crystal, symmetry, system, functional, remark, result
"dissociative electron ionisation of an isolated BFCl₂ molecule into BFCl⁺, atomic chlorine and 2 outgoing electrons", -, -, ωB97M-V//ωB97X-D3(BJ), not checked against measurements, thermochemical threshold energy at 0 K 12.98 eV
amorphous In-Ga-Zn-O (In:Ga:Zn = 1:3:2), -, "In atom (bonded to 6 O; to 5 O without the defect; 2.89 Å from the defect) at interstitial H (charge +1; as a hydroxyl; nearest metals Ga at 2.5 Å, Ga at 2.6 Å, In at 2.9 Å, In at 3.3 Å and Zn at 3.5 Å)", r²SCAN, "not checked against measurements; a learned potential made the glass; without the cell's charged background, about 0.2 eV higher per unit of positive charge; with the core hole its sign may differ", initial-state In 1s binding-energy shift (relative to its element's mean in the defect-free film) 0.46 eV; initial-state In 1s binding-energy shift (relative to the same atom without the defect) 0.27 eV
diamond (Fd-3m) with N_C defects at a concentration of 1.4×10²¹ cm⁻³ (site fraction 0.781%), -, "without spin-orbit coupling, r2SCAN cell size and shape kept as before doping, periodically spaced neutral dopants, local point group 3m", HSE06 on r2SCAN geometries, not checked against measurements, computed mean energy of the majority-spin N p level in the gap (above the valence band edge) 2.39 eV; computed bottom of the majority-spin N p level in the gap (above the valence band edge) 2.14 eV; computed top of the majority-spin N p level in the gap (above the valence band edge) 2.55 eV; filling of the majority-spin N p level in the gap 100 %; share on N of the majority-spin N p level in the gap 27 %
"bare cubic TaN(100), distorted", -, "Si atom (in H4NSi2; bonded to 3 H and N) of reacted trisilylamine (split into SiH2 (on N and Ta), 3 × H (on Ta) and H4NSi2 (on N and Ta)), coverage 0.65 per nm²", r2SCAN on r2SCAN+rVV10 geometries, "the thin slab distorts; the surface is metastable, as it has a lower form; other products may be lower", "Bader charge of Si (ground state) 2.76 e; Bader charge of Si (with the core hole, counting its charge) 1.98 e; adsorbate's gain of Bader electrons with the core hole (which overstates the charge transfer) 0.60"
pair of neutral K and Ge atoms in vacuum, -, "lowest electronic state found, unrestricted calculation", scalar-relativistic r2SCAN, -, expectation value of S² (0.5 Å apart) 3.77; expectation value of S² (0.6 Å apart) 3.76; expectation value of S² (0.7 Å apart) 3.76; expectation value of S² (0.8 Å apart) 3.76; expectation value of S² (0.9 Å apart) 0.76; expectation value of S² (1 Å apart) 0.76
HfO2, Pca21, interstitial K, r²SCAN, the guest may have taken a host atom's site; this charge state isn't settled, Bader charge of the K atom (defect charge -3) 0.76 e
gas-phase reaction MoOBr4 + SiH4 → Mo(O)HBr3 + SiH3Br, -, -, transition-state theory on ωB97M(2)//PBE0-D3(BJ), not checked against measurements, log10 of the rate per molecule in s⁻¹ under 100 Pa of the co-reactant (200 °C) -6.5; log10 of the rate per molecule in s⁻¹ under 100 Pa of the co-reactant (300 °C) -4.9; log10 of the rate per molecule in s⁻¹ under 100 Pa of the co-reactant (400 °C) -3.8
adsorbate-free Ge₀.₈₇₅Sn₀.₁₂₅(001)-(2×1) with its in-plane lattice constrained to that of Ge (−1.9%), -, "reaction GeH4(g) → GeH3* + H* (dissociative adsorption) at the two atoms of one dimer (bare Ge and bare Ge), cell cross-section 2.56 nm² parallel to the surface", transition-state theory on RPBE//r2SCAN+rVV10, r2SCAN+rVV10 missed its lab check on barriers; one random arrangement of the alloy, "log10 of the rate of crossing the barrier in s⁻¹ (from the gas at 1 Torr, per free site, 300 °C) -4.1; log10 of the rate of crossing the barrier in s⁻¹ (from the gas at 1 Torr, per free site, 400 °C) -3.0; log10 of the rate of crossing the barrier in s⁻¹ (from the gas at 1 Torr, per free site, 500 °C) -2.2"
short-circuited TiN(111)/Hf₀.₅Zr₀.₅O₂(001)/TiN(111) capacitor with a polar Pca2_1 film and Ti-terminated electrodes, -, "abrupt-interface monodomain model, ordered alloy 8 cation planes thick, TiN (rock salt) epitaxially strained to the film, P vs. cubic fluorite, added N coverage of 1/2 per outermost cation at the upper interface, P toward the lower interface", PBEsol on r2SCAN+rVV10 geometries, not checked against measurements; the film became distorted at an interface, out-of-plane electric field in the film (negative if it opposes the polarization) -3.3 MV/cm
the gas-phase reaction FeCpCl(CO)2 → FeCp(CO)2 + Cl, -, -, ωB97M-V//PBE0-D3(BJ), -, bond dissociation enthalpy at 298 K 299.0 kJ/mol; Gibbs energy of reaction at 298 K and 1 bar 256 kJ/mol; Gibbs energy of reaction at 500 K and 1 bar 227 kJ/mol; Gibbs energy of reaction at 700 K and 1 bar 198 kJ/mol
vapor-phase elimination of atomic F from AsOF to give AsO, -, -, CCSD(T)//ωB97X-D3(BJ), not checked against measurements, bond dissociation energy at 0 K 4.84 eV
clean 2×1-reconstructed Si(001) surface containing rebonded SB steps, -, "reaction BH3(g) → BH2* + H* (dissociative adsorption) at the two atoms of the upper terrace's last dimer (bare Si and bare Si), cell cross-section 4.73 nm² parallel to the surface", rev-vdW-DF2//r2SCAN+rVV10, "not checked against measurements; the steps were kept buckled, though a level form with spins is lower in some methods", adsorption energy before reaction (negative if bound) -1.90 eV; reaction energy (from the separated reactants to the product) -1.84 eV
Pd3Si-terminated Fe2P-type Pd2Si(0001) / 7 atomic planes of N-terminated rock-salt TiN(111) / Pd3Si-terminated Fe2P-type Pd2Si(0001) junction, -, "stack listed bottom to top, 3:13:3 surface unit cells, maximum strain 2.6%, twist between close-packed rows of successive crystals 7° then 7°, leads twinned", r2SCAN + Landauer transport, this method missed its lab check on sharp joins of pure metals; an idealized interface, specific resistance 7.21 fΩ m²; mean electron reflection probability 77.8 %; Landauer conductance per area 0.1080 ×10¹⁵ S/m²
the Σ3 (0001) twin boundary in corundum Al2O3, -, -, r²SCAN, -, shortest Al-Al distance 2.50 Å; shortest Al-O distance 1.83 Å; shortest O-O distance 2.52 Å
amorphous In-Ga-Zn-O (In:Ga:Zn = 3:1:1), -, "O atom (bonded to 1 In and 3 Zn; 2.96 Å from the defect) at an O vacancy holding one H (charge -1; as H on metal; the missing O was bonded to 2 In and 2 Zn; nearest metals Zn at 2.0 Å, In at 2.3 Å, In at 2.4 Å, Ga at 2.5 Å and Zn at 2.6 Å)", r²SCAN, "such values missed their lab check; a learned potential made the glass; it may ionize in a larger cell; metals trap two of the electrons, and in HSE06 such forms are almost never as stable as charge +1", quadrupole coupling C_Q of ¹⁷O 2.66 MHz; field-gradient asymmetry η 0.41
pristine Cu(111), -, "bis(ethylcyclopentadienyl)ruthenium adsorbed on a full inhibitor layer of butanethiol (bound by BuSH → C4H9S* + ½ H2; 6.1 per nm²), less one molecule per cell,, cell footprint 1.48 nm²", r2SCAN+rVV10, -, shortest distance from the molecule's H to an inhibitor's H 2.15 Å; height of the precursor's Ru above the undisturbed layer's top heavy atom 2.6 Å; net Bader charge of the adsorbed molecule 0.00 e
Cu migration along the Σ9 (221)[1-10] symmetrical tilt grain boundary in fcc Al, -, -, RPBE, the same calculation in r2SCAN missed its lab check, "activation energy including any defect formation (along [1-10]) 0.44 eV; activation energy including any defect formation (along [11-4]) 0.92 eV; activation energy in the easiest direction minus the bulk's -0.70 eV; activation energy in the easiest direction minus the bulk's, plus the segregation energy -0.97 eV"
titanium disilicide, "Cmcm, no. 63", stoichiometric composition, r2SCAN + transition-state theory with r2SCAN vibrations, this method missed its lab check on diffusion in compounds; leaves out a mechanism that could be faster; a lower path may exist, Arrhenius activation energy at 300 °C of the net-transport (not tracer) diffusivity of whole formula units (along a) 4.20 eV; log10 of the net-transport (not tracer) diffusivity of whole formula units in cm²/s at 100 °C (along a) -55.6; log10 of the net-transport (not tracer) diffusivity of whole formula units in cm²/s at 300 °C (along a) -35.8; log10 of the net-transport (not tracer) diffusivity of whole formula units in cm²/s at 400 °C (along a) -30.3; prefactor of the net-transport (not tracer) diffusivity of whole formula units (along a) 10 cm²/s; activation volume of the net-transport (not tracer) diffusivity of whole formula units (along a) 1.61 atomic volumes
reaction Ti(N(CH3)2)2* + H* → Ti(N(CH3)2)* + HN(CH3)2* on N/Ti-terminated TiN(100), -, -, optB88-vdW//rev-vdW-DF2, this method puts whole depositions too far uphill, reaction energy (each species adsorbed separately) 1.16 eV
SiH3SiH2 adsorbed on Mo(110) precovered with 5.3 Br per nm², -, 1.12 nm² cell, r2SCAN+rVV10//rev-vdW-DF2, "the same calculation in rev-vdW-DF2 missed its lab check on clean surfaces; the layer rearranges into a higher form than its reference, and a lower one may exist; an adsorbed state may be short-lived", formation energy (against SiH4(g) and H2(g)) -1.86 eV; change in adsorption energy from the clean surface (positive if weaker) 0.61 eV
ruthenium monoaluminide, "Pm-3m, no. 221", substitutional Cu impurity at the Ru site, RPBE on r2SCAN geometries, not checked against measurements, solution energy (against bulk Cu and bulk Ru) 0.23 eV
"Hf₀.₅Zr₀.₅O₂:Y,P (9.38 and 9.38 cat%, respectively) in the monoclinic P21/c phase", -, "fully relaxed, single Hf₁₃Zr₁₃Y₃P₃O₆₄ SQS", r2SCAN+rVV10, a more distorted form of the stress-free monoclinic phase is lower, mean static permittivity (at fixed strain) 18.6; lowest principal static permittivity (at fixed strain) 16.5; middle principal static permittivity (at fixed strain) 17.7; highest principal static permittivity (at fixed strain) 21.6
Cl adatom defect in free-standing monolayer InSe, -, -, rev-vdW-DF2, not checked against measurements, formation energy when neutral (from Cl2 gas) -0.08 eV
adsorbate-free Ge(001)-(2×1), -, "reaction SiH3CH3(g) → SiH2CH3* + H* (dissociative adsorption) at the two atoms of one dimer (bare Ge and bare Ge), cell cross-section 2.56 nm² parallel to the surface", transition-state theory on RPBE//r2SCAN+rVV10, r2SCAN+rVV10 missed its lab check on barriers, "log10 of the rate of crossing the barrier in s⁻¹ (from the gas at 1 Torr, per free site, 300 °C) -5.1; log10 of the rate of crossing the barrier in s⁻¹ (from the gas at 1 Torr, per free site, 400 °C) -4.0; log10 of the rate of crossing the barrier in s⁻¹ (from the gas at 1 Torr, per free site, 500 °C) -3.2"
the gas-phase ligand exchange Ga(CH3)3 + SiH2I2 → Ga(CH3)2I + SiH2ICH3, -, -, transition-state theory with Eckart tunneling on PBE0-D3(BJ)//ωB97X-D3(BJ), not checked against measurements, "log10 of the rate constant in cm³ molecule⁻¹ s⁻¹ (100 °C, high-pressure limit) -26.5; log10 of the rate constant in cm³ molecule⁻¹ s⁻¹ (200 °C, high-pressure limit) -24.0; log10 of the rate constant in cm³ molecule⁻¹ s⁻¹ (300 °C, high-pressure limit) -22.4; log10 of the rate constant in cm³ molecule⁻¹ s⁻¹ (400 °C, high-pressure limit) -21.2"
GeSi3, P-4m2, "interstitial Ta, an ordered alloy", DD-RSH-CAM, a lower state may be missing; this method missed its lab check on levels, zero phonon line (hole capture at charge 0) 0.45 eV; relaxation energy (hole capture at charge 0) 0.08 eV; emission peak if radiative (hole capture at charge 0) 0.37 eV; emission width at 300 K (hole capture at charge 0) 0.15 eV
dissociation AlH₂(acac)* → AlH₂* + acac* on the Al/Sc-terminated Al₃Sc(111) surface, -, acac: acetylacetonate, r2SCAN+rVV10//rev-vdW-DF2, the same calculation in rev-vdW-DF2 missed its lab check, activation barrier from the adsorbed reactant 0.35 eV; energy of the transition state relative to the gas-phase reactant -1.53 eV
orthorhombic PdSn, -, "r²SCAN geometry, b < a < c setting", r²SCAN, -, "product ρλ of resistivity and mean free path (constant mean free path, along a) 15.3 ×10⁻¹⁶ Ω m²; product ρλ of resistivity and mean free path (constant mean free path, along b) 15.5 ×10⁻¹⁶ Ω m²; product ρλ of resistivity and mean free path (constant mean free path, along c) 20.5 ×10⁻¹⁶ Ω m²; product ρλ of resistivity and mean free path (constant mean free path, from the conductivity's mean over directions) 16.8 ×10⁻¹⁶ Ω m²"
single Ti adatom on a free-standing pristine 1T-PtS₂ monolayer, -, at the saddle point for penetration through the sheet, r2SCAN+rVV10, -, distance from the sheet's mid-plane 1.20 Å; Bader charge of Ti 1.68 e; Hirshfeld moment of Ti 0.03 μB; net spin moment 0 μB; shortest Ti-S distance 2.27 Å; shortest Ti-Pt distance 2.46 Å
amorphous In-Ga-Zn-O (In:Ga:Zn = 4:2:3), -, interstitial H (charge 0; with a neutral H atom or a hole on O), HSE06 on r2SCAN geometries, not checked against measurements; a learned potential made the glass; such forms are almost never the stable ones; most sites ionize in HSE06, "standard deviation of the whole ESR pattern from In, Ga and H hyperfine splittings (mean over 4 sites) 21.9 mT; standard deviation of the whole ESR pattern from In, Ga and H hyperfine splittings (lowest of 4 sites) 19.6 mT; standard deviation of the whole ESR pattern from In, Ga and H hyperfine splittings (highest of 4 sites) 26.0 mT; scatter (1σ) of the standard deviation of the whole ESR pattern from In, Ga and H hyperfine splittings (over 4 sites) 2.9 mT"
amorphous GaZnO_x (Ga/Zn = 5/1), -, "Ga atom (neighbours O at 1.88, 1.88, 2.03 and 2.06 Å; nearest metal Ga at 2.85 Å; 2.18 Å from the defect) with the most spin in its sphere at an O vacancy holding two H (charge +1; as one H on metal and a hydroxyl; the missing O was bonded to 3 Ga; nearest metals Ga at 1.8 Å, Ga at 1.9 Å, Ga at 2.3 Å, Zn at 2.8 Å and Ga at 3.0 Å)", r²SCAN, not checked against measurements; a learned potential made the glass; this method's Ga and In couplings were 30 to 70% too small in two measured radicals; the isotropic part lacks core polarization; this form is never the stable one in HSE06, isotropic ⁶⁹Ga hyperfine coupling 2879 MHz; principal ⁶⁹Ga hyperfine value (smallest in size) 2811 MHz; principal ⁶⁹Ga hyperfine value (middle in size) 2814 MHz; principal ⁶⁹Ga hyperfine value (largest in size) 3012 MHz
aqueous [Hg(C3H4N2)(OH)(H2O)]⁺, -, "T-shaped, singlet, ligand bound by 1 ring N, protonated at ring N; ligand, in any protonation state: pyrazole", B3LYP-D4/C-PCM with no outer waters, -, bond length from Hg to the ligand's ring N 2.063 Å; bond length from Hg to hydroxide 1.995 Å; bond length from Hg to water 2.687 Å